First-principles data

crystal; space group; system; functional; result
CaGe6Rh3; Cmcm, orthorhombic; -; r2SCAN; volume 18 Å³/atom
Co4O8Sr; C2/m, monoclinic; -; r²SCAN+U; "mean Bader charge (Sr) 1.71 e; mean Bader charge (Co) 1.59 e; mean Bader charge (O) -1.01 e"
AgC2GaV4; P-6m2, hexagonal; -; r2SCAN; "interband ε2 (0.5 eV) 58; interband ε2 (0.75 eV) 47; interband ε2 (1 eV) 39; interband ε2 (1.25 eV) 35; interband ε2 (1.5 eV) 25; interband ε2 (2 eV) 22"
hexagonal Pt2Si; -; -; r2SCAN; bulk modulus 218 GPa
Nb2O8Te; C2/m, monoclinic; -; r2SCAN; energy of formation -2.1 eV/atom
Ni2PtRb2Se4; Fmmm, orthorhombic; -; r²SCAN+rVV10; "hole mass (along b) 1.1 m_e; hole mass (along a) 1.2 m_e; hole mass (along c) 26 m_e"
TaNb4Ir5; P4/mmm; -; r2SCAN; "reflectance (450 nm) 60 %; reflectance (550 nm) 56 %; reflectance (633 nm) 50 %; reflectance (650 nm) 49 %"
Ni4PdV; F-43m, cubic; -; r2SCAN; volume 12 Å³/atom
IrMg2Rh; Fm-3m, cubic; Ir-193 Moessbauer spectrometry; r2SCAN; "isomer shift against Ir metal (Ir) -0.13 mm/s; quadrupole splitting (Ir) 0.00 mm/s"
SbSn2Te; I41/amd, tetragonal; -; r²SCAN+rVV10; "absorption of a small sphere in water (400 to 700 nm) 7.7 μm²/μm³; absorption of a small sphere in water (700 to 1350 nm) 2.6 μm²/μm³"
Hg4PaI5; I4/m; -; r²SCAN+rVV10; volume 40 Å³/atom
LaPSeSr; R3m, rhombohedral; -; r²SCAN+rVV10; energy of formation -2.0 eV/atom